Simulation summary

amorphous InGaZnO4 of low density (5.53 g/cm³), O atom (of those within 4 Å) whose 1s level changes most at an O vacancy holding one H (charge +1); HSE06 on r²SCAN geometries (remark: such values missed their lab check; a learned potential made the glass; some sites aren't minima in HSE06; some sites include a lasting rearrangement of the glass); size of the quadrupole coupling C_Q of ¹⁷O (mean over 24 sites): 4.02 MHz; size of the quadrupole coupling C_Q of ¹⁷O (lowest of 24 sites): 1.03 MHz; size of the quadrupole coupling C_Q of ¹⁷O (highest of 24 sites): 6.76 MHz; scatter (1σ) of the size of the quadrupole coupling C_Q of ¹⁷O (over 24 sites): 1.40 MHz; size of the quadrupole coupling C_Q of ¹⁷O (mean over the 4 sites where it's bonded to 3 In and 1 Zn): 3.39 MHz; size of the quadrupole coupling C_Q of ¹⁷O (mean over the 5 sites where it's bonded to 1 In, 1 Ga and 1 Zn): 5.07 MHz